DFT results

Within r²SCAN, Na2SrNiF6 in P21/c (remark: the magnetic order is undecided) is found to have a largest atomic moment of 1.72 μB, a magnetisation of 0.17 T and a lead of parallel spins over the best other order of 0.0 meV per magnetic atom.

Within r²SCAN, Cs6Fe2O5 in C2/m, #12 is found to have a density of 4.91 g/cm³, an energy above competing phases of -9 meV/atom and a cohesive energy of 3.53 eV/atom.

Within r2SCAN+D4, Hg7O6Cl2 in C2 is found to have a density of 9.35 g/cm³.

Mo4SiP3 in P-6m2 was studied in r²SCAN, where its density equals 7.20 g/cm³, its energy above competing phases equals 35 meV/atom, its cohesive energy equals 5.27 eV/atom and its states at Fermi level equals 0.47 per eV per atom.